r2SCAN+rVV10 predicts that a Zn atom (in C2H5Zn; bonded to C, and to 3 O of the surface) of the adsorbed product of the step O-H* + ZnEt2 → O-ZnEt* + C2H6 on TiN(111) with a complete O monolayer at the would-be N positions and 1/3 ML of H bound to O (at a coverage of 1.08/nm²) (remark: an idealized termination; the product may have lower forms) has a d(Zn–C) of 1.93 Å, a shortest Zn(adsorbate)–O(surface) bond length of 1.96 Å, a longest Zn–O bond length to the surface of 2.27 Å and a height z (z = 0 at the top heavy atom of the adsorbate-free surface) of 1.3 Å.

r2SCAN+rVV10 gives a Zn atom (in C2H5Zn; bonded to C, and to 4 Cu of the surface) of the adsorbed product of the step ZnEt2 → ZnEt* + Et* on Cu(100) (clean surface) (at a coverage of 0.99/nm²) (remark: the product may have lower forms) a d(Zn–C) of 1.97 Å, a shortest Zn(adsorbate)–Cu(surface) bond length of 2.50 Å, a longest Zn–Cu bond length to the surface of 2.53 Å and a height z (z = 0 at the top heavy atom of the adsorbate-free surface) of 1.8 Å.